First-principles data

Formula	Functional	Result
tin impurity occupying silicon site 1 in plane 2, surrounded by 4 Si, at an amorphous Ti0.50Si0.50 contact on silicon (sample 14)	PET-MAD (a learned potential, unrelaxed)	energy change on segregation from the bulk 0.138 eV
S-segregated Σ5(310) boundary in Cu (interstitial position 1)	LDA (SIESTA, on a learned potential's structure, single-ζ)	RA product 0.8987 fΩ m²